bare Si(100), with buckled dimers (p(2×2)), surface Si atom (bonded to 3 Si, and to Hf of the adsorbate; 0.2 Å below the adsorbate-free surface's top heavy atom; one of 2 alike) beside the adsorbed product of the step HfCl4 → HfCl3* + Cl*, coverage 0.85 per nm² by HSE06 ΔSCF on r2SCAN+rVV10 geometries (remark: its lab check passed, but had no case like this; the product may have lower forms) -> Si 2p3/2 binding energy (referenced to the vacuum level of the adsorbate-free surface, calibrated to one measured line) 103.78 eV, Si 2p3/2 BE shift from the substrate signal -0.52 eV
α-cristobalite SiO2(101) with 4.9 single silanols per nm², Si atom (in ClH2OSi; bonded to H, O and Cl, and to O of the surface) of the adsorbed product of the step O-SiHCl2* + H2O → O-SiHCl(OH)* + HCl (earlier: SiHCl3 binds at O-H and loses Cl as HCl), coverage 0.61 per nm² by r2SCAN ΔSCF on r2SCAN+rVV10 geometries (remark: its lab check passed, but had no case like this; the product may have lower forms) -> Si 2p3/2 binding energy (referenced to the vacuum level of the adsorbate-free surface, calibrated to one measured line) 108.49 eV, Si 2p3/2 BE shift from the substrate signal -0.15 eV, Si 2p3/2 initial-state shift vs. the substrate line -0.20 eV, core-hole screening contribution to the Si 2p3/2 BE shift relative to the substrate signal 0.05 eV
bare CoSi2(111) slab whose topmost trilayer is Si–Co–Si, surface Si atom (bonded to 3 Co and 2 Si, and to C of the adsorbate; level with the adsorbate-free surface's top heavy atom) beside intact adsorbed CF2, θ = 0.91 nm⁻² by RPBE ΔSCF on r2SCAN+rVV10 geometries (remark: its lab check passed, but had no case like this; at best metastable, as a reacted form is lower) -> Si 2p3/2 core-level binding energy relative to E_F (calibrated against one experimental peak) 99.03 eV, Si 2p3/2 BE shift from the substrate signal -0.47 eV
bare (0001) β-Si3N4, surface Si atom (bonded to 3 N, and to Cl of the adsorbate; 0.2 Å below the adsorbate-free surface's top heavy atom) beside reacted SiCl4 (split into Cl3Si (on N and Si) and Cl (on Si)), θ = 0.67 nm⁻² by HSE06 ΔSCF on r2SCAN+rVV10 geometries (remark: its lab check passed, but had no case like this; the surface is metastable, as it has a lower form; other products may be lower) -> Si 2p3/2 binding energy (referenced to the vacuum level of the adsorbate-free surface, calibrated to one measured line) 108.04 eV, Si 2p3/2 BE shift from the substrate signal 1.23 eV
pristine (010) facet of Pnma NiSi (smallest lattice constant b), surface Si atom (bonded to 4 Ni, and to O of the adsorbate; 0.1 Å above the adsorbate-free surface's top heavy atom; one of 2 alike) beside reacted O2 (split into 2 × O (on Si)), θ = 0.89 nm⁻² by PBEsol ΔSCF on r2SCAN+rVV10 geometries (remark: its lab check passed, but had no case like this; the thin slab distorts; the surface is metastable, as it has a lower form; other products may be lower) -> Si 2p3/2 core-level binding energy relative to E_F (calibrated against one experimental peak) 99.95 eV, Si 2p3/2 BE shift from the substrate signal 0.19 eV
Ru(0001), with a quarter layer of O in hcp hollows (2×2), Si atom (in H4NSi3; bonded to H and N, and to O and 2 Ru of the surface; one of 2 alike) of reacted trisilylamine (split into H4NSi3 (on O and Ru) and 5 × H (on Ru)), coverage 0.99 per nm² by r2SCAN ΔSCF on r2SCAN+rVV10 geometries (remark: its lab check passed, but had no case like this; other products may be lower) -> Si 2p3/2 core-level binding energy relative to E_F (calibrated against one experimental peak) 100.98 eV
hydrogen-passivated Si0.5Ge0.5(100)-2×1 surface (one H on each dimer atom), surface Si atom (bonded to Si and 2 Ge, and to C of the adsorbate; level with the adsorbate-free surface's top heavy atom) beside reacted C2H4 (turned into C2H5 (with H from the slab, on Si)), θ = 0.82 nm⁻² by r2SCAN ΔSCF on r2SCAN+rVV10 geometries (remark: one random arrangement of the alloy; other products may be lower) -> Si 2p3/2 binding energy (referenced to the vacuum level of the adsorbate-free surface, calibrated to one measured line) 104.12 eV, Si 2p3/2 BE shift from the substrate signal 0.17 eV, Si 2p3/2 initial-state shift vs. the substrate line -0.05 eV, core-hole screening contribution to the Si 2p3/2 BE shift relative to the substrate signal 0.22 eV